First-principles data

BaCaZnSb₂ [Cmc2₁, no. 36], CB electrons
functional: r2SCAN + spin-orbit coupling
remark: The undoped crystal's own electrons and holes change the coefficient by 10 μV/K or more up to 10¹⁸ per cm³ at 300 K, up to 10¹⁹ at 600 K and up to 10¹⁹ at 900 K, and the second set's often at heavier doping and lower temperature too. Those values hang on the gap, and on giving electrons and holes the same relaxation time. r2SCAN usually makes a gap too narrow. HSE06 gives these bands a gap of 0.36 eV
(S²σ/τ)_max at room temperature: 3.6 ×10¹⁰ W/(m K² s)
(S²σ/τ)_max at T = 600 K: 9.9 ×10¹⁰ W/(m K² s)
(S²σ/τ)_max at T = 900 K: 19 ×10¹⁰ W/(m K² s)

MgCdZn₂Se₄ [I-42m, no. 121], hole-type charge carriers
functional: HSE06 + spin-orbit coupling
(S²σ/τ)_max at room temperature: 7.6 ×10¹⁰ W/(m K² s)
(S²σ/τ)_max at T = 600 K: 26 ×10¹⁰ W/(m K² s)
(S²σ/τ)_max at T = 900 K: 49 ×10¹⁰ W/(m K² s)

Rb₂Zn₃S₄ [Ibam, no. 72], CB electrons
functional: r2SCAN + spin-orbit coupling
(S²σ/τ)_max at room temperature: 2.1 ×10¹⁰ W/(m K² s)
(S²σ/τ)_max at T = 600 K: 5.8 ×10¹⁰ W/(m K² s)
(S²σ/τ)_max at T = 900 K: 11 ×10¹⁰ W/(m K² s)

BaLa₂Se₄ [I-42d, no. 122], hole-type charge carriers
functional: HSE06 + spin-orbit coupling
(S²σ/τ)_max at room temperature: 16 ×10¹⁰ W/(m K² s)
(S²σ/τ)_max at T = 600 K: 34 ×10¹⁰ W/(m K² s)
(S²σ/τ)_max at T = 900 K: 44 ×10¹⁰ W/(m K² s)

AgGeSiP3 [Cm], holes
functional: r2SCAN + spin-orbit coupling
remark: The undoped crystal's own electrons and holes change the coefficient by 10 μV/K or more up to 10²⁰ per cm³ at 300 K, up to 10²⁰ at 600 K and up to 10²⁰ at 900 K, and the second set's often at heavier doping and lower temperature too. Those values, of which some even have their sign reversed, hang on the overlap, and on giving electrons and holes the same relaxation time. r2SCAN can close a real gap. HSE06 gives these bands a gap of 0.31 eV
(S²σ/τ)_max at room temperature: 6.0 ×10¹⁰ W/(m K² s)
(S²σ/τ)_max at T = 600 K: 15 ×10¹⁰ W/(m K² s)
(S²σ/τ)_max at T = 900 K: 21 ×10¹⁰ W/(m K² s)

SmTe₂ (samarium ditelluride) [P4/nmm, no. 129], CB electrons
functional: r2SCAN + spin-orbit coupling
remark: The undoped crystal's own electrons and holes change the coefficient by 10 μV/K or more up to 10²⁰ per cm³ at 300 K, up to 10²¹ at 600 K and up to 10²¹ at 900 K, and the second set's often at heavier doping and lower temperature too. Those values, of which some even have their sign reversed, hang on the overlap, and on giving electrons and holes the same relaxation time. r2SCAN can close a real gap
(S²σ/τ)_max at room temperature: 0.0083 ×10¹⁰ W/(m K² s)

CaIn2S4 [Cccm], electrons
functional: r2SCAN + spin-orbit coupling
(S²σ/τ)_max at room temperature: 16 ×10¹⁰ W/(m K² s)
(S²σ/τ)_max at T = 600 K: 32 ×10¹⁰ W/(m K² s)
(S²σ/τ)_max at T = 900 K: 42 ×10¹⁰ W/(m K² s)

SrCuTeF [P4/nmm, no. 129], hole-type charge carriers
functional: r2SCAN + spin-orbit coupling
(S²σ/τ)_max at room temperature: 5.7 ×10¹⁰ W/(m K² s)
(S²σ/τ)_max at T = 600 K: 19 ×10¹⁰ W/(m K² s)
(S²σ/τ)_max at T = 900 K: 33 ×10¹⁰ W/(m K² s)